DFT results

BaCaCu2Zn2 (P-3m1); r²SCAN; Ba-5d N(E_F) per eV per Ba atom 0.87; Ca-3d N(E_F) per eV per Ca atom 0.46; Cu-3d N(E_F) per eV per Cu atom 0.056; Zn-3d N(E_F) per eV per Zn atom 0.005
La4ScMg5 (P4/mmm); r²SCAN; La-5d N(E_F) per eV per La atom 1.18; La-4f N(E_F) per eV per La atom 0.10; Sc-3d N(E_F) per eV per Sc atom 1.21